Computed values

We ran r2SCAN+rVV10//rev-vdW-DF2 on the reaction MoF6* → MoF5* + F* on Si-terminated tetragonal MoSi2(112) precovered with 7.3 H per nm² (1.24 nm² cell) (remark: the same calculation in rev-vdW-DF2 missed its lab check on clean surfaces' barriers; the surface itself rearranges; the layer rearranges into a higher form than its reference, and a lower one may exist; the saddle is mainly another motion than the bond's breaking; the clean surface's value is doubtful) and found that its ΔE$_a$,app (covered − clean), with gas-phase reference states is 0.40 eV.

We ran optB88-vdW//rev-vdW-DF2 on CH$_3$N(CH$_3$)CH$_2$CH$_2$NCH$_3$ on the mixed nickel/silicon-terminated NiSi (111) surface (remark: the same calculation in rev-vdW-DF2 missed its lab check) and found that its formation energy (gas-phase references: CH$_4$, NH$_3$, H$_2$) is 2.92 eV.